{"formula": "V₂Mn₃Co", "sg": "No. 123", "xc": "r²SCAN", "cell volume per atom [A^3/atom]": 12.6}
{"formula": "Ag7BiC32N24", "sg": "Cm", "xc": "r2SCAN+D4", "cell volume per atom [A^3/atom]": 15.2}